First-principles data

formula  case  functional  remark  bond length averaged over the stretching bonds [Å]  bond-projected interatomic force constant in Cartesian coordinates [eV/Å²]
α-cristobalite SiO2(101) with 4.9 single silanols per nm²  band of the C-H stretch of CH3 bonded to N (one mode per cell) at the reacting site after the step Hf-O-H* + Hf(NMe2)4 → Hf-O-Hf(NMe2)3* + HNMe2 (earlier: HfCl4 binds at O-H and loses Cl as HCl, then H2O replaces the grafted group's Cl with OH, releasing HCl (three times)), 1.6 nm² cell  r2SCAN+rVV10  the product may have lower forms  1.098  28.1